Calculated properties

At the rev-vdW-DF2//r²SCAN+rVV10 level, the reaction La* + 3 Cl* + 2 NMe3(g) → La vacancy + LaCl3(NMe3)2(g) at a top La atom (originally bonded to 8 Cl) on LaCl3(10-10) (1.96 nm² cell) (remark: not checked against measurements) shows an overall reaction energy per atom removed of 1.99 eV.

At the rev-vdW-DF2 level, the reaction Ti(CH3CH(CH3)O)* + H* → Ti* + CH3CH(CH3)OH* on Si/Ti-terminated Ti5Si3(0001) (remark: the program warned about an electronic state; the saddle is only one stage's, and another may be higher; DFT didn't follow the whole path) shows a Ti-O separation at the saddle point for the dissociating bond of 2.15 Å, a TS O···H distance (bond formation) of 1.21 Å, a rigid-slab imaginary frequency at the first-order saddle point, given as a positive number of 1234 1/cm and a zero-point energy contribution to the forward activation barrier of -0.06 eV.

At the HSE06 (partly with r²SCAN force constants) + T-matrix and Boltzmann transport level, the P interstitial in monoclinic hafnium(IV) oxide (P2₁/c, No. 14) (charge state +3, free-carrier scattering neglected, defect concentration 1 × 10²⁰ cm⁻³, T = 300 K, RTA) (remark: the same calculation in r2SCAN missed its lab check on dopants that give free carriers; the defect's scattering is probably a little low; the host's anharmonic force constants fit less well than usual) shows a phonon frequency at 50% cumulative lattice thermal conductivity of 1.9 THz and a phonon mean free path ℓ at which the normalised accumulated κ is 50% of 42 nm.

At the DFT-r2SCAN level, tantalum(III) nitride (TaN) (P6̄2m, No. 189) (ε polymorph, slip plane (011̄0), shear direction [21̄1̄0], all other stresses zero) shows a lowest vibrational frequency of a small supercell strained 24.5% in shear (rigid translations removed, imaginary shown as negative) of 2.58 THz.

According to LAK on r²SCAN geometries, a Ga atom (neighbours O at 1.89, 1.90, 1.94, 2.03, 2.14 and 2.35 Å; nearest metal Ga at 2.84 Å; 2.49 Å from the defect) at interstitial H (charge +1; as a hydroxyl; nearest metals Ga at 2.3 Å, Ga at 2.5 Å, Ga at 2.5 Å, Ga at 2.7 Å and Ga at 3.2 Å) in a-In-Ga-O (cation ratio In:Ga = 1:5) (remark: such values missed their lab check; a learned potential made the glass) has a gallium-71 quadrupolar coupling C_Q of -26.4 MHz and a quadrupolar asymmetry parameter η_Q of 0.42.

At the DFT-HSE06 level, an N vacancy near the interface of SiO2 on Si3N4 (model 2) (2.2 Å into the amorphous Si3N4 from interface 2, at a site bonded to 3 Si) (remark: one site in one model; a metastable level; not converged with the cell's size; this method missed its lab check) shows a defect level (+3/+2) above E_V of a-Si₃N₄ of 2.46 eV, a conduction band minimum of amorphous Si₃N₄ minus the (+3/+2) charge transition level of 1.98 eV, a defect level (+3/+2) above E_V of a-SiO₂ of 5.08 eV and a conduction band minimum of amorphous SiO₂ minus the (+3/+2) charge transition level of 2.39 eV.

At the DFT-HSE06 level, Ti incorporated on the Al sublattice in aluminium nitride (AlN) (charge 0, spin 1/2, about Cs symmetry, nucleus: Ti with 4 N at 1.96 to 2.06 Å, part of the defect and with the most spin) (remark: transition-metal guests' couplings missed their lab check; the orbital term is left out, and may be large) shows a ⁴⁷Ti anisotropic hyperfine coupling b (A∥ = a + 2b) of 16.1 MHz.

At the PBE0-D3(BJ) on r²SCAN+rVV10 geometries level, the reaction Zr-O + H2S → Zr-SH + H-O of one molecule with one Zr-O bond in ZrO₂ (amorphous) (for one 2.01 Å Zr–O bond chosen for its low-energy transition state, attacked Zr coordinated by 6 O, leaving O by 3 Zr, Zr–O–Zr angles 99° and 151° to that bond) (remark: barely checked against measurements; a learned potential made the glass; other bonds change too; probably about 0.2 eV too low, to judge by coupled cluster on molecules; the search is unsure in glasses with a metal; the highest of 2 saddles; the attacked bond doesn't fully break; a higher saddle may lie on the way) shows a transition-state energy relative to the gas-phase molecule and pristine glass of 0.92 eV.

At the r²SCAN+rVV10 level, acetic acid adsorbed on fluorinated α-Al2O3(1-102), with 8.2 terminal F and 8.2 bridging F per nm² (coverage 0.82 per nm², intact) (remark: the surface is metastable, as it has a lower form; a bond of the surface opens) shows a sum of the net atomic Bader charges over the adsorbate of 0.05 e and an E_vac(after adsorption) − E_vac(before adsorption) of -2.05 eV.

At the HSE06 on r²SCAN geometries level, a Zn atom (bonded to 4 O; to 5 O without the defect; 2.58 Å from the defect) at an O vacancy with one H 4.0 Å away (charge -1; as H on metal; the missing O was bonded to 2 Ga and 2 Zn; the metals nearest to the vacant site are Ga at 1.3 Å, Zn at 1.8 Å, Zn at 2.0 Å, Zn at 3.1 Å and Ga at 3.6 Å) in amorphous In-Ga-Zn oxide (In:Ga:Zn = 1:3:6) (remark: such values missed their lab check; a learned potential made the glass; metals trap two of the electrons, and in HSE06 such forms are almost never as stable as charge +1; includes a lasting rearrangement of the glass) shows a ⁶⁷Zn quadrupole coupling constant (C_Q) of 30.1 MHz.

At the r²SCAN+rVV10//rev-vdW-DF2 level, HCOOH(ad) → HCOO(ad) + H(ad) on Mo(110) with toluene precoverage 1.1 nm⁻² (simulation cell of 1.75 nm² in the surface plane) (remark: the same calculation in rev-vdW-DF2 missed its lab check on clean surfaces' barriers) shows an energy barrier for the surface reaction from the adsorbed initial state of 0.57 eV and an activation barrier for the back reaction starting from separately adsorbed products of 1.88 eV.

According to DFT-r2SCAN, Co diffusing by the vacancy mechanism in dinickel silicide (Ni₂Si) (Pnma, No. 62) (Ni sublattice, paired with V_Ni, lattice parameters b < a < c) has a QTAIM charge of Co in the ground-state configuration of -0.41 e, a μ(Co) in the lowest-energy state of 0 Bohr magnetons, a relaxation volume in the lowest-energy state of -5.1 Å³, a minimum Co-Si distance in the ground state of 2.27 Å and a minimum Co-Ni distance in the ground state of 2.53 Å.